Calculated properties

[HSE06 ΔSCF on r2SCAN+rVV10 geometries] bare (010) β-Ga2O3, Cl atom (bonded to 2 Ga of the surface) of reacted SiHCl3 (split into Cl2HSi (on Ga and O) and Cl (on Ga)), adsorbed at an areal density of 0.73/nm² (remark: not checked against measurements; the surface is metastable, as it has a lower form; other products may be lower): ΔBE(Cl 2p3/2) vs. Cl bonded to Si in SiHCl3(g) = -1.10 eV
[LDA] carbon-doped polar orthorhombic ZrO2 (space group Pca2_1), C on 1.56% of anion sites, compensating V_O on 1.56% of O sites, stress-free Zr32CO62 supercell, uniform polarization switching through the Pbcm phase, oxygen passing through the cation planes (remark: not checked against measurements): barrier height for polarization switching = 156.2 meV per formula unit, energy of the switched state relative to the initial state, with the dopant sites unchanged = 0.1 meV per formula unit, P_s = ΔP/2 along the c axis = 74.2 μC/cm²
[r2SCAN] GaN (gallium nitride), F-F pair (F_i–F_i), charge -1, Cs symmetry, atom: the defect's F with the shorter distance to its nearest Ga, with 3 Ga and 1 N as neighbours: largest eigenvalue of the on-site force-constant matrix (all other atoms held fixed) = 16.8 eV/Å², on-site force constant along the intermediate principal axis (all other atoms fixed) = 9.41 eV/Å², self-force constant along the softest principal axis with the rest of the lattice frozen = 6.28 eV/Å²
[binary-encounter-Bethe (BEB) theory on G0W0 levels//ωB97X-D3(BJ)] gaseous Al(OMe)3, name: trimethoxoaluminium (remark: not checked against measurements): k_iz (Maxwellian, T_e = 2 eV) = 2.7e-16 m³/s, k_iz (Maxwellian, T_e = 3 eV) = 2.6e-15 m³/s, k_iz (Maxwellian, T_e = 5 eV) = 1.9e-14 m³/s, k_iz (Maxwellian, T_e = 10 eV) = 1.1e-13 m³/s
[ωB97X-D3(BJ)] transition state of the gas-phase ligand exchange Ti(CH3)2Cp2 + BH3 → TiH(CH3)Cp2 + BH2CH3, singlet reaction channel: d(B–C) of the forming bond = 2.27 Å, Mayer bond order of the forming B-C bond = 0.23
[HSE06 (partly with r2SCAN force constants) + T-matrix and Boltzmann transport] ZnInGaO4 (R3m), vacancy on O's site, ordered model, (1 Ga + 3 In)-coordinated O site, neutral, 1e20 defects/cm³, 300 K, relaxation-time approximation (remark: the same calculation in r2SCAN missed its lab check; the real, disordered material conducts heat much less well; a lower structure may have been missed; this charge state may not be the stable one): cutoff phonon mean free path for 50% accumulation of κ_lat = 180 nm
[r2SCAN] interstitial carbon near the 4H-SiC(11-20)/SiO2 interface, 0.7 Å into the amorphous SiO2 from interface 2, bonded to 1 C + 1 O at charge +2, bonded to 1 C + 1 O + 1 Si at charge -2 (remark: one site in one model; one charge is only metastable; the same calculation in HSE06 missed its lab check): 0/-1 trap level above the valence band edge of 4H-SiC = 2.62 eV
[HSE06 on r2SCAN geometries] amorphous In-Zn oxide (In:Zn = 5:1), O atom (bonded to 4 In; 3.02 Å from the defect) at an O vacancy (charge +2; the missing O was bonded to 2 In and 1 Zn; nearest metals Zn at 2.3 Å, In at 2.5 Å, In at 2.9 Å, Zn at 3.2 Å and In at 3.2 Å) (remark: such values missed their lab check; a learned potential made the glass; the sign means little, as η is near 1): NQCC C_Q for ¹⁷O = -2.09 MHz
[HSE06] α-alumina (R-3c), La-La pair (La_Al–La_Al), charge +1, spin 1/2, about C1 symmetry, nucleus: La with 10 O at 2.15 to 3.01 Å, part of the defect, 4.11 Å from the atom with the most spin (remark: the isotropic part lacks core polarization): eigenvalue of the ¹³⁹La hyperfine interaction tensor with the smallest absolute value = -9.56 MHz, intermediate-magnitude principal value of the ¹³⁹La hyperfine tensor = -10.1 MHz, lanthanum-139 principal hyperfine constant A_zz (largest in magnitude) = 148 MHz
[RPBE] (44-81) twin boundary of WC-structured TaN (remark: not checked against measurements; a lower structure may exist): separation energy = 3.28 J/m2
[r2SCAN+rVV10//rev-vdW-DF2] the reaction N(CH3)2* → CH3NCH2* + H* on Al-terminated NiAl(100) (remark: the same calculation in rev-vdW-DF2 missed its lab check; the barrier may be too low, as DFT didn't follow the whole path): E_TS − E_IS, with the adsorbed reactant as initial state = 0.90 eV
[ωB97X-D3(BJ)] protonolysis reaction In(CH3)3 + CH3CH(CH3)OH → In(CH3CH(CH3)O)(CH3)2 + CH4 in the gas phase: length of the newly formed In–O bond in the first product = 2.00 Å, Mayer bond order (MBO) of the newly formed In–O bond in the first product = 0.88, Hirshfeld charge q(In) in the first product = 0.64 e, length of the newly formed H–C bond in the second product = 1.10 Å, Mayer bond index for the H-C bond formed in the second product = 1.00
[HSE06-D3(BJ)//r2SCAN+rVV10] fivefold-coordinated site on the α-AlF3 (01-12) surface, reaction Al(DME)* + 3 F* → Al vacancy + AlF3(DME)(g) (DME = 1,2-dimethoxyethane) at a top Al atom (originally bonded to 5 F), lateral cell area of 1.92 nm² (remark: not checked against measurements): energy cost of releasing the etch product from the surface into the gas phase = 6.04 eV
[rev-vdW-DF2//r2SCAN+rVV10] 2×1-reconstructed Ge(100) with OH and H sharing each dimer and no alternation of the OH side along the row, reaction O-H* + Zr(NMe2)4 → O-Zr(NMe2)3* + HNMe2 (first ligand exchange), 1.28 nm² slab cell (remark: not checked against measurements): adsorption energy prior to reaction, negative for binding = -1.16 eV, E(separated products) − E(separated reactants) = -1.22 eV, energy of the separated products relative to the separated reactants, at the best site found = -1.40 eV, ΔE_rxn from the separated reactants to the adsorbed products, prior to desorption = -2.05 eV, E_des of the gaseous product = 0.84 eV
[RPBE ΔSCF on r2SCAN+rVV10 geometries] (0001) face of ruthenium with 25% of its hcp hollows filled by oxygen in a 2×2 superstructure, surface Ru atom (bonded to 9 Ru, and to Br and Ti of the adsorbate; 1.2 Å below the adsorbate-free surface's top heavy atom; one of 2 alike) beside reacted TiBr4 (split into Br3Ti (on O and Ru) and Br (on Ru)), adsorbed at an areal density of 0.99/nm² (remark: its lab check passed, but had no case like this; other products may be lower): Ru 3d5/2 BE (vs. E_F, one-point calibration to experiment) = 279.72 eV, binding energy offset of the ruthenium 3d5/2 photoemission peak from the substrate's own peak = -0.28 eV
[r2SCAN] interstitial O in amorphous In-Ga oxide (In:Ga = 2:1), at a site where it rests at charge 0 as a peroxide ion, with O bonded to In at 2.18 Å, In at 2.23 Å, In at 2.26 Å, and O bonded to In at 2.17 Å, In at 2.43 Å, In at 2.56 Å (remark: a learned potential made the glass; not checked against measurements, and a related check on crystals missed; the RPA puts such levels lower in energy; one site in one model): E_CBM - E(0/2−) = 0.81 eV
[G0W0@ωB97X-D3(BJ)//ωB97X-D3(BJ)] gaseous Sn(OAc)2, name: bis(acetato)tin: ionization energy of occupied level 1, counted from the highest, degenerate levels grouped = 9.4 eV
[PBEsol on HSE06 geometries] Si3N4 with an overlayer of SiO2, O vacancy (charge 0; 5.1 Å into the amorphous SiO2 from the interface; nearest its centre are Si at 1.3 Å, Si at 1.3 Å and O at 2.1 Å) in a stack (remark: atoms' shifts narrowly missed their lab check; one small model of the interface): mean defect-induced chemical shift of the silicon 2p binding energy (initial state, 2 atoms at 1.3 Å from the defect centre) = -0.04 eV, O 1s ΔBE due to the defect (initial state, single atom, r = 2.1 Å from the defect centre) = 0.13 eV, O 1s ΔBE due to the defect (initial state, single atom, r = 2.3 Å from the defect centre) = 0.06 eV, O 1s ΔBE due to the defect (initial state, single atom, r = 2.4 Å from the defect centre) = 0.09 eV, initial-state ΔBE(O 1s) due to the defect (single atom, lower ΔBE of 2 site types 2.5 Å from defect center) = -0.02 eV, defect-induced chemical shift of the oxygen 1s binding energy (initial state, one atom, higher-valued of 2 environments at 2.5 Å from the defect centre) = 0.04 eV
[harmonic transition-state theory on RPBE//rev-vdW-DF2] Si3H8(ads) → SiH3SiHSiH3(ads) + H(ads) on acac-precovered (2.6 nm⁻²) Co/Si-terminated CoSi(100), 1.56 nm² cell, acac: acetylacetonate (remark: an adsorbate has partly split; it may split as it lands): decadic logarithm of the forward rate coefficient in s⁻¹ at 200 °C = 10.9, decadic logarithm of the forward rate coefficient in s⁻¹ at 300 °C = 11.3, decadic logarithm of the forward rate coefficient in s⁻¹ at 400 °C = 11.6
[r2SCAN] indium gallium oxide (amorphous, 1 In per 2 Ga), O atom (neighbours Ga at 1.86 Å (which has 4 O), In at 2.09 Å (5 O), Ga at 2.12 Å (5 O), In at 2.26 Å (6 O)), quenched sample no. 4, free of defects (remark: not checked against measurements; a learned potential made the glass): initial-state chemical shift of the O 1s binding energy from its mean in the defect-free film = -0.20 eV
[rev-vdW-DF2] dissociation of adsorbed Ni(CH2CHCH2)2 into Ni(CH2CHCH2)(CH2CHCH)* and H* on Al-terminated Ni2Al3(10-11) (remark: this method puts whole depositions too far uphill): energy of reaction with all species adsorbed separately = -0.69 eV
[rev-vdW-DF2] Al(N(CH3)2)I adsorbed on Al/Cu-terminated θ-CuAl2(101): net atoms-in-molecules (AIM) charge of the adsorbate = -0.07 e, ΔWF on adsorption, 1.41 nm² per adsorbate = -0.15 eV, highest unscaled harmonic adsorbate frequency ω_max = 3001 cm⁻¹
[RPBE//rev-vdW-DF2] the reaction PtO(cod)* → PtO* + cod* on Pt(111), cod: 1,5-cyclooctadiene (remark: this method puts whole depositions too far uphill): energy of reaction with all species adsorbed separately = 1.00 eV
[rev-vdW-DF2] dissociation of cyclo[CH(O)CHCH2CH2CHCH]* into chd* and O* on the Ir(100) surface, chd: 1,3-cyclohexadiene: O-C bond length in the transition state (breaking bond) = 2.01 Å, imaginary frequency of the transition state (magnitude, rigid slab) = 357 cm⁻¹, net adsorbate charge at the transition state from Bader analysis = -0.68 e, zero-point energy contribution to the forward activation barrier = -0.13 eV
[PBEsol on rescaled r2SCAN geometries] orthorhombic TiSi2 (titanium disilicide) (Cmcm), I bound to the Ti vacancy, I coordinated by 10 Si and 3 Ti, one Si displaced from its own site onto the Ti sublattice, vacancy formation energy included, I referenced to I2 gas and removed Ti to elemental Ti (remark: not checked against measurements): solution energy without ZPE correction = 7.54 eV, energy of solution corrected for zero-point vibrations using r2SCAN frequencies = 7.57 eV
[ωB97M-V/SMD//B3LYP-D4] Si–Si bond cleavage in the silicon cluster model Si(SiH3)3-SiH3 by HF2⁻ in the presence of NH4⁺ in aqueous solution, 3 additional explicit water molecules, 1 M preassociated etchant, direct pathway without adduct formation (remark: this method missed its lab check; the change with temperature is unreliable): Gibbs free energy of activation ΔG‡ at 80 °C for the greatest climb from the reactants or any previously reached minimum = 145.3 kJ mol⁻¹, log10 of the reaction rate per bond in 1/s from the Eyring equation at 80 °C with the preassociated etchant complex at 1 M = -8.6
[r2SCAN] cubic RuAl (ruthenium aluminide) (Pm-3m), Cu_Ru + C_i defect complex, CsCl-type structure, 108-site supercell, separation 3.73 Å, 1 shared host neighbour, C with 2 Al and 4 Ru neighbours: relaxation volume difference ΔΩ_rel (pair minus sum of isolated defects) = -0.1 Å^3, greatest distance moved by a host atom = 0.43 Å, net Bader charge of copper = -0.84 e, shortest copper-aluminum distance = 2.46 Å, Cu off-site displacement = 0.08 Å, net Bader charge of carbon = -1.54 e
[HSE06 ΔSCF] amorphous ZrO2 on amorphous Al2O3, O atom (bonded to 4 Zr at 2.19 to 2.36 Å; 4.5 Å from the defect's centre; 5.4 Å into the amorphous ZrO2 from the other interface) at an O vacancy (charge +2; 5.6 Å into the amorphous ZrO2 from the interface) in a stack (remark: atoms' shifts narrowly missed their lab check; one small model of the interface; includes a wider rearrangement of the stack): O 1s chemical shift from the average binding energy in the bulk-like region of the amorphous ZrO2 in the absence of the defect = 0.23 eV
[LAK ΔSCF on r2SCAN geometries] amorphous In-Ga oxide (In:Ga = 1:5), Ga atom (neighbours O at 1.81, 1.84, 1.85 and 1.88 Å; nearest metal Ga at 2.99 Å; 2.52 Å from the defect) at interstitial H (charge +1; as a hydroxyl; nearest metals Ga at 2.3 Å, Ga at 2.5 Å, Ga at 2.7 Å, In at 2.9 Å and In at 3.1 Å) (remark: not checked against measurements; a learned potential made the glass; without the cell's charged background, about 0.2 eV higher per unit of positive charge): Ga 2p chemical shift in binding energy, referenced to the average of all Ga sites in the defect-free film = -0.05 eV
[HSEsol] cubic BN (boron nitride) (F-43m), Be-Be pair (Be_B–Be_B), ground-state configuration in each charge state (remark: the spin is unsure; not checked against measurements): E(0/−) - E_VBM = 0.18 eV, ∂(ε(0/-1) − E_VBM)/∂P = 1 meV/GPa, d(E_C − E_T)/dp, 0/-1 level = 3 meV/GPa
[TASK on r2SCAN geometries] hexagonal InN (P63mc) with Te substituting for 6.25% of the N atoms (2.0×10²¹ cm⁻³), periodic charge-neutral doping, pristine r2SCAN lattice constants, SOC not included (remark: not checked against measurements): E_F − E_C = 1.963 eV
[LDA] Hf0.5Zr0.5O2:Sr (Pca2₁, 6.25% cation-site substitution, 3.12% of O sites vacant for charge balance), ε_xx = ε_yy = 0% referred to the polar phase's (111) plane, this phase's own lowest-energy orientation, one SQS realization, Hf15Zr15Sr2O62 (remark: not checked against measurements): smallest pseudocubic lattice constant = 5.003 Å, intermediate axis length of the pseudocubic unit cell = 5.064 Å, longest cell edge in the pseudocubic setting = 5.215 Å